crystal & space group & theory & result \\
\hline
orthorhombic intermetallic Ca$_3$LaGa$_2$ & #26 & r2SCAN & partial DOS of Ca 3d states at E$_F$ per eV and Ca atom 0.47; partial DOS of La 5d states at E$_F$ per eV and La atom 0.93; partial DOS of La 4f states at E$_F$ per eV and La atom 0.11; partial DOS of Ga 4s states at E$_F$ per eV and Ga atom 0.015; partial DOS of Ga 4p states at E$_F$ per eV and Ga atom 1.17 \\
TaV4Al3 & Pmmm & r2SCAN & partial DOS of Ta 5d states at E$_F$ per eV and Ta atom 0.60; partial DOS of V 3d states at E$_F$ per eV and V atom 0.72; partial DOS of Al 3p states at E$_F$ per eV and Al atom 0.12 \\
tetragonal intermetallic MnRh$_2$Ir & #139 & r2SCAN & partial DOS of Mn 3d states at E$_F$ per eV and Mn atom 0.51; partial DOS of Rh 4d states at E$_F$ per eV and Rh atom 0.85; partial DOS of Ir 5d states at E$_F$ per eV and Ir atom 0.96 \\
orthorhombic yttrium nickel germanide Y$_3$Ni$_2$Ge$_7$ & #65 & r2SCAN & partial DOS of Y 4d states at E$_F$ per eV and Y atom 0.34; partial DOS of Ni 3d states at E$_F$ per eV and Ni atom 0.29; partial DOS of Ge 4s states at E$_F$ per eV and Ge atom 0.049; partial DOS of Ge 4p states at E$_F$ per eV and Ge atom 0.20 \\
Mo3PtB3 & Cmcm & r2SCAN & partial DOS of Mo 4d states at E$_F$ per eV and Mo atom 0.66; partial DOS of Pt 5d states at E$_F$ per eV and Pt atom 0.23; partial DOS of B 2p states at E$_F$ per eV and B atom 0.077 \\
V2Ni9Rh & P4/mmm & r2SCAN & partial DOS of V 3d states at E$_F$ per eV and V atom 0.74; partial DOS of Ni 3d states at E$_F$ per eV and Ni atom 0.44; partial DOS of Rh 4d states at E$_F$ per eV and Rh atom 1.70 \\
Y2Pt4CuAs3 & P-4m2 & r2SCAN & partial DOS of Y 4d states at E$_F$ per eV and Y atom 0.62; partial DOS of Pt 5d states at E$_F$ per eV and Pt atom 0.36; partial DOS of Cu 3d states at E$_F$ per eV and Cu atom 0.16; partial DOS of As 4s states at E$_F$ per eV and As atom 0.074; partial DOS of As 4p states at E$_F$ per eV and As atom 0.32 \\
C15 LaPt$_2$ & #227 & r2SCAN & partial DOS of La 5d states at E$_F$ per eV and La atom 0.30; partial DOS of La 4f states at E$_F$ per eV and La atom 0.058; partial DOS of Pt 5d states at E$_F$ per eV and Pt atom 0.13 \\
cubic intermetallic HfPdZn$_2$ & #216 & r2SCAN & partial DOS of Hf 5d states at E$_F$ per eV and Hf atom 0.96; partial DOS of Pd 4d states at E$_F$ per eV and Pd atom 0.15; partial DOS of Zn 3d states at E$_F$ per eV and Zn atom 0.014 \\
tetragonal intermetallic TiNb$_2$Al$_2$ & #127 & r2SCAN & partial DOS of Ti 3d states at E$_F$ per eV and Ti atom 0.99; partial DOS of Nb 4d states at E$_F$ per eV and Nb atom 1.00; partial DOS of Al 3p states at E$_F$ per eV and Al atom 0.097 \\
Y5Si2Bi & I4/mcm & r2SCAN & partial DOS of Y 4d states at E$_F$ per eV and Y atom 0.91; partial DOS of Si 3p states at E$_F$ per eV and Si atom 0.18; partial DOS of Bi 6s states at E$_F$ per eV and Bi atom 0.008; partial DOS of Bi 6p states at E$_F$ per eV and Bi atom 0.070 \\
tetragonal barium magnesium germanide BaMg$_4$Ge$_2$ & #136 & r2SCAN & partial DOS of Ba 5d states at E$_F$ per eV and Ba atom 0.66; partial DOS of Ge 4s states at E$_F$ per eV and Ge atom 0.028; partial DOS of Ge 4p states at E$_F$ per eV and Ge atom 0.31 \\
hexagonal hafnium titanium tin carbide HfTiSnC & #187 & r2SCAN & partial DOS of Hf 5d states at E$_F$ per eV and Hf atom 0.49; partial DOS of Ti 3d states at E$_F$ per eV and Ti atom 0.78; partial DOS of Sn 5s states at E$_F$ per eV and Sn atom 0.022; partial DOS of Sn 5p states at E$_F$ per eV and Sn atom 0.21; partial DOS of C 2p states at E$_F$ per eV and C atom 0.057 \\
hexagonal iron aluminum silicide Fe$_3$Al$_9$Si & #194 & r2SCAN & partial DOS of Fe 3d states at E$_F$ per eV and Fe atom 0.93; partial DOS of Al 3p states at E$_F$ per eV and Al atom 0.16; partial DOS of Si 3p states at E$_F$ per eV and Si atom 0.15 \\
monoclinic Sn$_2$PO$_4$ & #5 & r²SCAN+rVV10 & partial DOS of Sn 5s states at E$_F$ per eV and Sn atom 0.051; partial DOS of Sn 5p states at E$_F$ per eV and Sn atom 0.15; partial DOS of P 3p states at E$_F$ per eV and P atom 0.005; partial DOS of O 2p states at E$_F$ per eV and O atom 0.010 \\
tetragonal intermetallic HfV$_2$Ga$_4$ & #139 & r2SCAN & partial DOS of Hf 5d states at E$_F$ per eV and Hf atom 0.42; partial DOS of V 3d states at E$_F$ per eV and V atom 0.25; partial DOS of Ga 4s states at E$_F$ per eV and Ga atom 0.006; partial DOS of Ga 4p states at E$_F$ per eV and Ga atom 0.048 \\
orthorhombic scandium platinum silicide Sc$_2$Pt$_3$Si$_5$ & #36 & r2SCAN & partial DOS of Sc 3d states at E$_F$ per eV and Sc atom 0.28; partial DOS of Pt 5d states at E$_F$ per eV and Pt atom 0.056; partial DOS of Si 3p states at E$_F$ per eV and Si atom 0.11 \\
orthorhombic intermetallic Nb$_3$Mo$_2$Ru & #65 & r2SCAN & partial DOS of Nb 4d states at E$_F$ per eV and Nb atom 0.32; partial DOS of Mo 4d states at E$_F$ per eV and Mo atom 0.75; partial DOS of Ru 4d states at E$_F$ per eV and Ru atom 0.48 \\
B2 ScIr & #221 & r2SCAN & partial DOS of Sc 3d states at E$_F$ per eV and Sc atom 0.069; partial DOS of Ir 5d states at E$_F$ per eV and Ir atom 0.24 \\
CaLaIn2 & I4/mmm & r2SCAN & partial DOS of Ca 3d states at E$_F$ per eV and Ca atom 0.23; partial DOS of La 5d states at E$_F$ per eV and La atom 0.59; partial DOS of La 4f states at E$_F$ per eV and La atom 0.068; partial DOS of In 5s states at E$_F$ per eV and In atom 0.027; partial DOS of In 5p states at E$_F$ per eV and In atom 0.26 \\
ScAgAuZn & F-43m & r2SCAN & partial DOS of Sc 3d states at E$_F$ per eV and Sc atom 1.16; partial DOS of Ag 4d states at E$_F$ per eV and Ag atom 0.061; partial DOS of Au 5d states at E$_F$ per eV and Au atom 0.081; partial DOS of Zn 3d states at E$_F$ per eV and Zn atom 0.007 \\
hexagonal intermetallic YHf$_2$Cu$_6$ & #191 & r2SCAN & partial DOS of Y 4d states at E$_F$ per eV and Y atom 1.00; partial DOS of Hf 5d states at E$_F$ per eV and Hf atom 1.18; partial DOS of Cu 3d states at E$_F$ per eV and Cu atom 0.096 \\
orthorhombic intermetallic Y$_3$RhZn & #69 & r2SCAN & partial DOS of Y 4d states at E$_F$ per eV and Y atom 0.65; partial DOS of Rh 4d states at E$_F$ per eV and Rh atom 0.16; partial DOS of Zn 3d states at E$_F$ per eV and Zn atom 0.011 \\
orthorhombic yttrium scandium selenide YSc$_2$Se & #63 & r2SCAN & partial DOS of Y 4d states at E$_F$ per eV and Y atom 0.56; partial DOS of Sc 3d states at E$_F$ per eV and Sc atom 0.84; partial DOS of Se 4p states at E$_F$ per eV and Se atom 0.042 \\
tetragonal strontium cobalt rhodium germanide SrCoRhGe$_2$ & #119 & r2SCAN & partial DOS of Sr 4d states at E$_F$ per eV and Sr atom 0.19; partial DOS of Co 3d states at E$_F$ per eV and Co atom 0.46; partial DOS of Rh 4d states at E$_F$ per eV and Rh atom 0.24; partial DOS of Ge 4s states at E$_F$ per eV and Ge atom 0.028; partial DOS of Ge 4p states at E$_F$ per eV and Ge atom 0.19 \\
ZrCrB4 & Cmmm & r2SCAN & partial DOS of Zr 4d states at E$_F$ per eV and Zr atom 0.31; partial DOS of Cr 3d states at E$_F$ per eV and Cr atom 0.73; partial DOS of B 2p states at E$_F$ per eV and B atom 0.057 \\
tetragonal intermetallic PaCo$_2$Ni & #123 & r2SCAN & partial DOS of Pa 6d states at E$_F$ per eV and Pa atom 0.12; partial DOS of Pa 5f states at E$_F$ per eV and Pa atom 0.18; partial DOS of Co 3d states at E$_F$ per eV and Co atom 0.80; partial DOS of Ni 3d states at E$_F$ per eV and Ni atom 0.43 \\
orthorhombic intermetallic CaAg$_5$In$_2$ & #71 & r2SCAN & partial DOS of Ca 3d states at E$_F$ per eV and Ca atom 0.47; partial DOS of Ag 4d states at E$_F$ per eV and Ag atom 0.049; partial DOS of In 5s states at E$_F$ per eV and In atom 0.086; partial DOS of In 5p states at E$_F$ per eV and In atom 0.71 \\
LaMgCuIn & F-43m & r2SCAN & partial DOS of La 5d states at E$_F$ per eV and La atom 0.66; partial DOS of La 4f states at E$_F$ per eV and La atom 0.10; partial DOS of Cu 3d states at E$_F$ per eV and Cu atom 0.077; partial DOS of In 5s states at E$_F$ per eV and In atom 0.017; partial DOS of In 5p states at E$_F$ per eV and In atom 0.46 \\
Zr4GaGe3 & Pm & r2SCAN & partial DOS of Zr 4d states at E$_F$ per eV and Zr atom 0.70; partial DOS of Ga 4s states at E$_F$ per eV and Ga atom 0.010; partial DOS of Ga 4p states at E$_F$ per eV and Ga atom 0.12; partial DOS of Ge 4s states at E$_F$ per eV and Ge atom 0.009; partial DOS of Ge 4p states at E$_F$ per eV and Ge atom 0.092 \\
rhombohedral SbAs & #166 & r²SCAN+rVV10 & partial DOS of Sb 5s states at E$_F$ per eV and Sb atom 0.017; partial DOS of Sb 5p states at E$_F$ per eV and Sb atom 0.051; partial DOS of As 4s states at E$_F$ per eV and As atom 0.012; partial DOS of As 4p states at E$_F$ per eV and As atom 0.052 \\
hexagonal hafnium nickel antimonide Hf$_5$NiSb$_3$ & #193 & r2SCAN & partial DOS of Hf 5d states at E$_F$ per eV and Hf atom 0.77; partial DOS of Ni 3d states at E$_F$ per eV and Ni atom 0.62; partial DOS of Sb 5s states at E$_F$ per eV and Sb atom 0.014; partial DOS of Sb 5p states at E$_F$ per eV and Sb atom 0.092 \\